{"formula": "adsorbate-free cubic-phase TaN(100) with structural distortion", "case": "surface Ta atom (bonded to 5 N, and to N of the adsorbate; 0.6 Å below the adsorbate-free surface's top heavy atom; one of 3 alike) beside reacted Sn(NMe2)4 (split into C6H18N3Sn (on Ta) and C2H6N (on Ta)), surface coverage 0.65 nm⁻²", "xc": "RPBE ΔSCF on r2SCAN+rVV10 geometries", "remark": "its lab check passed, but had no case like this; the thin slab distorts; the surface is metastable, as it has a lower form; the slab is probably too thin, so it may be 0.4 eV off; other products may be lower", "EB(Ta 4f7/2) − EB(substrate Ta 4f7/2) [eV]": -0.05}
{"formula": "reaction Ir(MeCp)(chd)* → Ir(cyclo[CH2CHCHCHCHCH])(MeCp)* + H* on Ir(211) precovered with 7.7 NH per nm²", "case": "1.82 nm² cell, chd: 1,3-cyclohexadiene", "xc": "r2SCAN+rVV10//rev-vdW-DF2", "remark": "the same calculation in rev-vdW-DF2 missed its lab check on clean surfaces' barriers; an adsorbate's ring lies on the surface, and has nearly left its metal; the barrier may be far too high, as the path may not begin at the reactant's lowest pose; the barrier may be too low, as DFT didn't follow the whole path; DFT didn't follow the whole path", "activation energy from the adsorbed reactant [eV]": 1.80}
{"formula": "Pd2Si", "sg": "#189", "case": "vacancy-mediated migration of ruthenium, occupying the Pd lattice site, associated with a missing Pd atom", "xc": "r2SCAN", "remark": "not checked against measurements; activation energies built on it missed their lab check", "energy barrier for migration parallel to [001] [eV]": 1.41, "upper bound on the 3D migration barrier [eV]": 1.63, "energy of the highest solute–vacancy exchange transition state above the lowest-energy solute–vacancy pair [eV]": 1.41}
{"formula": "Ga3AlP4", "sg": "#215", "case": "cadmium replacing aluminum, atomically ordered alloy", "xc": "HSE06", "remark": "may be too deep; not checked against measurements", "(0/-1) defect level above the top of the valence band [eV]": 0.31, "(0/-1) defect level below the bottom of the conduction band [eV]": 1.97}
{"formula": "(010)-oriented β-Ga2O3 with a hydroxylated surface, 5.8 terminal and 5.8 bridge-bonded OH per nm²", "case": "reaction O-H* + ZrCp(NMe2)3 → O-Zr(C5H5)(NMe2)2* + HNMe2 (first ligand exchange), 1.37 nm² simulation cell", "xc": "RPBE//r2SCAN+rVV10", "remark": "not checked against measurements", "ΔE_ads before reaction (negative if bound) [eV]": 0.43, "overall reaction energy, from separated reactants to separated products [eV]": -0.13, "reaction energy at the most stable site found, from separated reactants to separated products [eV]": 0.49, "reaction energy to the adsorbed product state, referenced to the separated reactants, before desorption [eV]": 0.94, "desorption energy of the gas-phase product [eV]": -1.07}
{"formula": "Co", "sg": "#225", "case": "He_i migration, ferromagnetic state", "xc": "PBEsol + harmonic transition-state theory on rescaled RPBE geometries and vibrations", "remark": "not checked against measurements; most of the impurity would be trapped at vacancies, so a measured diffusivity would be lower", "base-10 logarithm of the diffusivity D (m²/s) at 100 °C": -8.7, "base-10 logarithm of the diffusivity D (m²/s) at 400 °C": -7.6, "base-10 logarithm of the diffusivity D (m²/s) at 800 °C": -7.2, "Arrhenius activation energy Ea of diffusion at 400 °C [eV]": 0.18, "log10 of the diffusion pre-exponential factor D0 (m²/s) at 400 °C": -6.3}
{"formula": "MoP", "sg": "#187", "case": "free-standing (0001) slab, 3.02 nm thick,, thickness 19 atomic layers, two Mo-terminated surfaces, T = 300 K, I ∥ [11-20], resolved by atomic-sphere weights", "xc": "r2SCAN", "proportion of conductance from surface states in the ballistic limit (weight within 5 Å of the surface exceeding 75%) [%]": 17}
{"formula": "SnS2-supported ZrSSe layer (S-Zr-Se upward) in AbC CaB registry", "case": "bottom-up stacking notation, uppercase anions, strained into a commensurate 1×1 cell", "xc": "rev-vdW-DF2", "remark": "not checked against measurements; sensitive to the choice of valence shells", "relative stacking energy (AbC AbC taken as zero) [meV per unit cell]": 80.48, "spacing of the atomic planes bounding the van der Waals gap [Å]": 3.543}
{"formula": "indium gallium oxide (amorphous, 1 In per 2 Ga)", "case": "O atom (neighbours Ga at 1.80 Å (which has 5 O), Ga at 1.89 Å (6 O), In at 2.14 Å (6 O)), melt-quench model no. 2, without defects, 1 eV smearing, energy calibration from the experimental ZnO peak position", "xc": "r2SCAN with half a core hole", "remark": "such values missed their lab check; a learned potential made the glass", "oxygen K-edge XAS onset (0.25 Mb cross-section threshold) [eV]": 532.50, "absorption-weighted mean photon energy ⟨E⟩ at the O K edge from 528 to 548 eV [eV]": 539.55, "energy position of peak 1 of 2 in the O K-edge X-ray absorption near-edge structure [eV]": 535.0, "energy of the 2nd of 2 peaks in the O K-edge XANES [eV]": 539.4}
{"formula": "a Si dangling bond (backed by three C) near the interface of nitrided SiO2 on the polar faces of 4H-SiC", "case": "0.7 Å into the 4H-SiC from interface 1, the Si face, (0001), of 4H-SiC against nitrided SiO2, total charge 0, reaction: Si• + HCl → Si-Cl + H", "xc": "LC-ωPBE", "remark": "one path at one site in one model; not checked against measurements", "activation barrier in the forward direction [eV]": 0.29, "backward barrier [eV]": 0.93, "reaction energy (negative = exothermic) [eV]": -0.64}
{"formula": "aqueous cleavage of the Si-O bond of Si(OH)F2-OH by HF2⁻ with NH4⁺", "case": "microsolvated by 3 additional H2O, c(preassociated etchant) = 1 mol/L, associative path", "xc": "LC-ωPBE-D3(BJ)/SMD//B3LYP-D4", "remark": "this method missed its lab check", "largest free energy barrier at 25 °C measured from the reactants or any preceding minimum [kJ mol⁻¹]": 41.2, "log₁₀(k_TST/s⁻¹) per bond (25 °C, [preassociated etchant] = 1 M)": 5.6}
{"formula": "aqueous cleavage of the Hf-N bond of Hf(NH2)3-NHHf(NH2)3 (a cluster model of a nitrogen-rich nitride of Hf) by F⁻", "case": "3 additional explicit water molecules, 1 M etchant, pathway in which the metal first binds the incoming group", "xc": "ωB97M-V/SMD//B3LYP-D4", "remark": "this method missed its lab check; includes the metal's uptake of water; the metal may hold too few waters; forms with a further bridge, which can be much lower, were left out", "electronic energy of INT1 (scissile bond intact, new group other than water bound to the metal) relative to the isolated reactants [kJ mol⁻¹]": -453.5, "ΔE(TS2, H transfer) relative to separated reactants [kJ mol⁻¹]": -418.4, "electronic energy of the second reaction intermediate referenced to the free reactants (before bond cleavage, metal bearing a new non-water ligand) [kJ mol⁻¹]": -430.8, "electronic energy of TS3 (Hf-N bond cleavage) relative to the separated reactants [kJ mol⁻¹]": -396.7}
{"formula": "rutile GeO2", "sg": "#136", "case": "defect pair of a missing oxygen atom and fluorine replacing oxygen, defect charge 0, electron spin 1/2, point symmetry close to C_2v", "xc": "r2SCAN on HSE06 geometries", "sum of F atomic spin populations [electrons]": 0.03, "sum of Ge atomic spin populations [electrons]": 0.57, "sum of O atomic spin populations [electrons]": 0.40}
{"formula": "NH4⁺-assisted Si–Ge cleavage by aqueous HF2⁻ in the SiH3-GeH3 model of SiGe", "case": "reactants plus 3 explicit H2O, preformed etchant complex conc. 1 M, associative mechanism, alt. to lowest path found", "xc": "ωB97M-V/C-PCM//B3LYP-D4", "remark": "this method missed its lab check; ωB97M-V's barriers for Ge and SiGe are far above those from measured etch rates", "largest free energy barrier at 25 °C measured from the reactants or any preceding minimum [kJ mol⁻¹]": 93.4}
{"formula": "gallium zinc oxide (amorphous, 1 Ga per 2 Zn)", "case": "O atom (bonded to 1 Ga and 2 Zn; to 1 Ga and 3 Zn without the defect; 3.46 Å from the defect) at an O vacancy holding two H (charge 0; as two H on metals; the missing O was bonded to 1 Ga and 3 Zn; nearest metals Zn at 2.0 Å, Ga at 2.2 Å, Zn at 2.3 Å, Zn at 2.3 Å and Ga at 3.3 Å)", "xc": "HSE06 on r2SCAN geometries", "remark": "such values missed their lab check; a learned potential made the glass", "oxygen-17 quadrupolar coupling C_Q [MHz]": -2.73}
{"formula": "2H-AlN", "case": "calcium replacing aluminum, charge +1, spin 1, about Cs symmetry, nucleus: Al with 4 N at 1.86 to 1.91 Å, 1.91 Å from the atom with the most spin, mean of 2 alike", "xc": "DD-PBE0 on HSE06 geometries", "e²qQ/h of ²⁷Al [MHz]": 6.58, "net spin within the atom's Voronoi cell [electrons]": -0.004}
{"formula": "bixbyite Y2O3", "case": "fluorine replacing oxygen, spin state with total moment 1 μB for defect charge 0 and 0 μB for defect charge -1, metastable form of the defect at charge 0", "xc": "r2SCAN", "remark": "it has rearranged away from the named sites; this method missed its lab check", "(0/-1) defect level above the top of the valence band [eV]": 3.95, "(0/-1) defect level below the bottom of the conduction band [eV]": 0.72}
{"formula": "SiC", "sg": "P63mc", "case": "N on Si's site at the Si core of the Frank partial of vacancy type, 4H polytype, Burgers vector 1/4[0001], line along ⟨11-20⟩, fault plane (0001), lowest core structure found, one defect per 12.3 Å of line", "xc": "HSE06 on r2SCAN geometries", "remark": "not checked against measurements", "ground-state charge of the core-segregated defect with EF at the middle of the band gap [e]": 1, "most stable charge state in the bulk with the Fermi level at mid-gap [e]": 1, "charge transition level ε(+1/0) at the dislocation core, relative to the bulk VBM [eV]": 1.62, "charge transition level ε(+1/0) in the bulk, relative to the VBM [eV]": 1.84, "charge transition level ε(0/-1) in the bulk, relative to the VBM [eV]": 2.13}
{"formula": "α-Al2O3", "case": "defect pair of fluorine replacing oxygen and calcium replacing aluminum, charge +1, spin 1/2, about C1 symmetry, nucleus: Al with 6 O at 1.80 to 2.17 Å, 2.17 Å from the atom with the most spin", "xc": "r2SCAN on HSE06 geometries", "remark": "the isotropic part lacks core polarization", "²⁷Al isotropic hyperfine coupling constant [MHz]": -18.0, "²⁷Al dipolar hyperfine coupling b (A∥ = a_iso + 2b) [MHz]": 0.32}
{"formula": "antipolar o-ZrO2 (Pbca) with 6.25% of cation sites occupied by Al and 6.25% by Ta", "case": "lattice-matched to the polar phase's (001) plane under -2% biaxial strain, own minimum-energy orientation, cation disorder from a single Zr28Al2Ta2O64 SQS", "xc": "LDA", "remark": "not checked against measurements", "ΔE vs. polar Pca21 film [meV per formula unit]": -16.8}
{"formula": "atomic N adsorbed on bare Ge(111), with adatoms and rest atoms (2×2)", "case": "coverage of 0.60 nm⁻²", "xc": "rev-vdW-DF2//r2SCAN+rVV10", "remark": "the same calculation in r2SCAN+rVV10 missed its lab check; a bond of the surface opens", "Ead (negative values indicate attraction to the surface) [eV]": -3.92, "adsorption energy using one-half the total energy of free N2 as the zero [eV]": 1.24}
{"formula": "gas-phase formation of SiCl3OCH2CH3 and H2 from SiHCl3 and CH3CH2OH by protonolysis", "xc": "PW6B95-D3(BJ)//ωB97X-D3(BJ)", "enthalpy of reaction at 298 K [kJ mol⁻¹]": -106.1}
{"formula": "elementary step Al(CH3)2Cl(ads) + CuI(ads) → Al(CH3)2ClI(ads) + Cu(ads) on θ-CuAl2(101) (Al/Cu termination)", "xc": "r2SCAN+rVV10//rev-vdW-DF2", "remark": "the same calculation in rev-vdW-DF2 missed its lab check; only an estimate, as no saddle converged; further bonds break past the saddle", "activation energy Ea (reference: reactants adsorbed separately) [eV]": 0.76}
{"formula": "bare zinc-blende ZnS(110)", "case": "C atom (bonded to O and 2 C; one of 2 alike) of intact adsorbed acetylacetone (enol), coverage 0.82 per nm²", "xc": "r2SCAN on r2SCAN+rVV10 geometries", "remark": "less sure, as electrons probably drifted into a level that the hole pulls down", "Bader charge of C with the core hole (hole charge included) [e]": -0.34, "Bader electrons gained by the adsorbate upon core-hole creation (overestimates the charge transfer)": 0.42}